Calculations on the (001) surface of FeTi2O5 in Cmcm (20.0 Å film) with DFT-r2SCAN yield an electron affinity of 3.32 eV.
With DFT-r2SCAN, we obtain for Sr1 Y3 Zn4 in P4/mmm, no. 123 a lattice parameter a of 5.147 angstrom and a c lattice constant of 7.236 angstrom.
With DFT-r2SCAN, we obtain for Cd substituting for Cu in Cu2TlAlSe4 in I-42m (1 in 8) a calculated max. energy gap near EF of 0.798 eV and a calculated energy gap between occupied and unoccupied states of 0.000 eV.
With HSE06+D3(BJ), we obtain for Zr substituting for Ni in O1-NiO2 in P-3m1 (1 in 9) a calculated max. energy gap near EF of 2.278 eV and a calculated energy gap between occupied and unoccupied states of 2.278 eV.
With HSE06+D3(BJ), we obtain for S_Te in Pt1 Te1 in R-3m, no. 166 (1 of 14 replaced) a substitutional energy of 0.35 eV.
With r2SCAN+D3(BJ)+SOC, we obtain for the (110) Ba1 Hg2 surface in Imma, no. 74 (10.8 Å thin film) (remark: doubtful: it includes the strain energy of another functional's geometry) an E_surf of 0.73 J m-2.
Calculations on a neutral Ga-on-Al antisite in Ga3AlP4 in I212121 (32-atom cell, from the pure elements) with r2SCAN+D3(BJ) (remark: doubtful: it includes the strain energy of another functional's geometry) yield an E_form of 0.40 eV.
With DFT-PBEsol, we obtain for the (110) post-perovskite calcium iridate surface (6.0 Å thin film) a density of states within about 0.2 eV of the Fermi energy of 0.461 states/eV per atom.
Calculations on Ba3 Bi2 O9 Sc1 in P-3m1, no. 164 with DFT-HSE06 yield a density of states within about 0.4 eV of the Fermi energy of 0.083 states/eV per atom.
With rev-vdW-DF2, we obtain for Br2 Cl9 Ru4 Se1 in Pmm2, no. 25 (distant dopant pair) (remark: doubtful: it includes the strain energy of another functional's geometry) an E_int of the pair (< 0 for attraction) of 0.066 eV.
Calculations on the (11-20) ordered Cd0.8Zn0.2Se0.4Te0.6 surface in R3m, no. 160 (4.4 Å thin film) with DFT-HSE06 yield an electron affinity of 3.25 eV.
With DFT-HSE06, we obtain for Ba substituting for Sr in SrAgSi in P63/mmc (1 in 8) a density of states within about 0.4 eV of the Fermi energy of 0.543 states/eV per atom.